DFT-r2SCAN run on AgIn(SeO4)2 (No. 12) finished: bulk modulus B_0 = 40 GPa
r²SCAN+rVV10 run on ZnBeO2 (No. 33) finished: bulk modulus B_0 = 187 GPa
DFT-r2SCAN run on NaYIrO4 (No. 14) finished: bulk modulus B_0 = 117 GPa
r²SCAN+rVV10 run on LiSr4In3 (No. 166) finished: bulk modulus B_0 = 27 GPa
r²SCAN+rVV10 run on Cd3In2S6 (No. 8) finished: bulk modulus B_0 = 38 GPa
r²SCAN+U run on MgNiP2O7 (No. 5) finished: bulk modulus B_0 = 140 GPa
r²SCAN+U run on CrPO4 (Imma) finished: bulk modulus B_0 = 121 GPa
r²SCAN+rVV10 run on BaMgSb2 (I4/mmm) finished: bulk modulus B_0 = 39 GPa
DFT-r2SCAN run on Ti3Co4Cu (No. 123) finished: bulk modulus B_0 = 164 GPa
DFT-r2SCAN run on LaIrCu (No. 74) finished: bulk modulus B_0 = 130 GPa
DFT-r2SCAN run on AgZnGaS3 (No. 8) finished: bulk modulus B_0 = 71 GPa
DFT-r2SCAN run on LaNi3Si2 (No. 194) finished: bulk modulus B_0 = 135 GPa
r²SCAN+rVV10 run on chalcopyrite BeSiAs2 finished: bulk modulus B_0 = 86 GPa
r²SCAN+rVV10 run on SmAsTe (No. 62) finished: bulk modulus B_0 = 71 GPa
DFT-r2SCAN run on CaPaF6 (No. 225) finished: bulk modulus B_0 = 56 GPa
r²SCAN+rVV10 run on BaPd2Cd (No. 59) finished: bulk modulus B_0 = 47 GPa
r²SCAN+rVV10 run on ordered CdTe0.5S0.5 (No. 115) finished: bulk modulus B_0 = 51 GPa
DFT-r2SCAN run on SrPdCu (Imma) finished: bulk modulus B_0 = 75 GPa
DFT-r2SCAN run on YIr3P (No. 107) finished: bulk modulus B_0 = 225 GPa
DFT-r2SCAN run on Tm4Pd3Ge (No. 25) finished: bulk modulus B_0 = 95 GPa
DFT-r2SCAN run on Mg3Se2S (No. 9) finished: bulk modulus B_0 = 53 GPa
DFT-r2SCAN run on CrCoB3 (No. 63) finished: bulk modulus B_0 = 259 GPa
DFT-r2SCAN run on ScZrPb (No. 129) finished: bulk modulus B_0 = 80 GPa
r²SCAN+rVV10 run on CaLa2Sb2 (I4/mmm) finished: bulk modulus B_0 = 40 GPa